First-principles data

Calculations on substitutional Co on the B site (Co_B) in freestanding monolayer h-BN with rev-vdW-DF2 (remark: the conduction band edge is a weakly bound state; such values missed their lab check) yield an E_c − ε(0/+1) of 4.77 eV and an E_c − ε(-1/0) of 0.89 eV.
With HSE06, we obtain for interstitial oxygen in amorphous indium gallium zinc oxide (In:Ga:Zn = 3:1:2) (site hosting a peroxo group at defect charge 0, one O having Zn and In neighbors at 1.93 and 2.44 Å respectively, its partner three In at 2.27, 2.31 and 2.32 Å) (remark: a learned potential made the glass; not checked against measurements, and a related check on crystals missed; the RPA puts such levels lower in energy; one site in one model; includes a lasting rearrangement of the glass) an E_c − ε(-2/0) of 1.08 eV.
With HSE06 (relaxed in HSE06), we obtain for interstitial hydrogen in amorphous indium hafnium zinc oxide (In:Hf:Zn = 3:1:2) (simulation cell of 145 atoms, sample ID 2) (remark: a learned potential made the glass; not checked against measurements; the RPA puts such levels lower in energy) a conduction band minimum minus the (+1/-1) transition level from the lowest formation energy over sites in each charge state (only the hydride included for -1) of -0.67 eV and an E_C − ε(+1/-1) with each charge state at its lowest-energy site of -0.58 eV.
Calculations on amorphous InGaZnO4 containing an O_i defect (at a site where it rests at charge 0 as a peroxide ion, with O bonded to Ga at 1.87 Å, Zn at 2.24 Å, and O bonded to Zn at 2.02 Å, Zn at 2.17 Å, In at 2.31 Å) with HSE06 (remark: a learned potential made the glass; not checked against measurements, and a related check on crystals missed; a single hole may be bound too weakly; one site in one model) yield an E_c − ε(-2/-1) of 1.34 eV and an ε(-2/-1) − E_v of 1.32 eV.